Compound, System, Theory, Remark, Stable charge from the valence band maximum to the conduction band minimum of Si0.75Ge0.25 [e]
"V_O near the interface of SiO2 on Si0.75Ge0.25(001), Si0.75Ge0.25 lattice-matched in plane to Si", "interface 2, depth 2.1 Å into a-SiO2, 2 silicon neighbors", r²SCAN, one site in one model; shallow levels aren't counted, 0.00
an O vacancy with added 2 H near the interface of HfO2/SiO2 on Si0.75Ge0.25(001) strained to Si, "0.1 Å into the amorphous SiO2 from interface 1, the upper (001) face of Si0.75Ge0.25 against SiO2", HSE06, one site in one model; shallow levels aren't counted, 0.00